DFT results

Formula  Method  Remark  Thermochemical threshold energy at 0 K [eV]
gas-phase dissociative electron attachment e⁻ + Ir(CO)(PMe3) → Ir(CO)⁻ + PMe3  r²SCAN-D4//ωB97X-D3(BJ)  not checked against measurements; includes a large, rough spin-orbit shift  1.14
gas-phase dissociative ionization e⁻ + GeMe3(OSiMe3) → GeMe2(OSiMe3) + CH3⁺ + 2 e⁻  r²SCAN-D4//ωB97X-D3(BJ)  not checked against measurements  13.31
gas-phase ion-pair formation e⁻ + Ga(NEtMe)2 → Ga(NEtMe)⁺ + NEtMe⁻ + e⁻  PBE0-D3(BJ)//ωB97X-D3(BJ)  not checked against measurements  7.68
WOBr3⁻ + Br dissociation channel of electron attachment to an isolated WOBr4 molecule  CCSD(T)//ωB97X-D3(BJ)  not checked against measurements; some of this molecule's thresholds have a large triples correction  -0.49
gas-phase dissociative electron attachment e⁻ + MoCl4(NMe2) → MoCl4 + NMe2⁻  ωB97M-V//ωB97X-D3(BJ)  not checked against measurements  1.17
dissociative ionization of gas-phase CFCl2I by electron impact to give CFCl2⁺ + I + 2e⁻  PBE0-D3(BJ)//ωB97X-D3(BJ)  -  10.00
the gas-phase dissociative electron attachment e⁻ + MoCpF → MoF⁻ + Cp  r²SCAN-D4//ωB97X-D3(BJ)  not checked against measurements; a ground state's spin is unsure  3.13
dissociative ionization of gas-phase AgCl(PH3) by electron impact to give Ag(PH3)⁺ + Cl + 2e⁻  B2GP-PLYP-D3(BJ)//ωB97X-D3(BJ)  not checked against measurements  10.09